DFT results

ωB97X-D3(BJ) run on transition state of the gas-phase ligand exchange Sc(MeCp)3 + Al(CH3)3 → Sc(MeCp)2(CH3) + Al(MeCp)(CH3)2, singlet path, step 1 of 2 finished: Al–C distance (bond formed in the reaction) = 2.60 angstrom, aluminum-carbon bond order from Mayer analysis for the bond that the reaction forms = 0.25
ωB97X-D3(BJ) run on gas-phase ligand-exchange intermediate (reactants AlH(C2H5)2 + BH3, products AlH2(C2H5) + BH2CH2CH3), singlet, with both the old and the new bonds finished: r_Al–C (bond cleaved in the reaction) = 2.20 angstrom, MBO(Al–C) for the bond broken during the reaction = 0.39, r_B–H (bond cleaved in the reaction) = 1.29 angstrom, MBO(B–H) for the bond broken during the reaction = 0.54, Al–H distance (bond formed in the reaction) = 1.75 angstrom, aluminum-hydrogen bond order from Mayer analysis for the bond that the reaction forms = 0.41
ωB97X-D3(BJ) run on gas-phase reaction between AlH(CH3)2 and SiHCl yielding the insertion product AlH(SiHClCH3)(CH3) (remark: an atom bridges the metal and another atom in the product) finished: r(Al···C) in the product (cleaved bond) = 3.80 angstrom, Mayer's bond order for the ruptured aluminum-carbon bond in the reaction product = 0.00, Al-Si distance in the product (new bond) = 2.39 angstrom, product Mayer bond order for the newly created Al–Si bond = 0.80, Si-C distance in the product (new bond) = 1.87 angstrom, product Mayer bond order for the newly created Si–C bond = 1.14